Calculated properties

* trigonal Al2InP3 (P3m1, no. 156), under biaxial strain of +0.5% in the (0001) plane: DFT-HSE06 calculated energy band gap 2.01 eV
* orthorhombic B4V3 (Immm, no. 71), -2% [100] uniaxial strain: DFT-r2SCAN (remark: without LO-TO splitting) ω_max(Γ) 918 cm⁻¹